r2SCAN + dilute-defect thermodynamics with r2SCAN vibrations run on LuSi (Cmcm), interstitial Lu, in an open site, not as a dumbbell, lowest such form found (remark: not checked against measurements) finished: log₁₀ of the thermal-equilibrium defect concentration per lattice site at 400 °C at exact stoichiometry = -47.6, log10 of the equilibrium defect concentration per lattice site at 400 °C with 0.2 at.% excess Lu = -34.8, log10 of the equilibrium defect concentration per lattice site at 400 °C with 0.2 at.% excess Si = -56.1